DFT results

With DFT-r2SCAN, we obtain for tetragonal V₂MnCo(110) (P4/mmm) (4.0 Å film) (remark: doubtful: it includes the strain energy of another functional's geometry) a surface energy of 2.6 J/m2.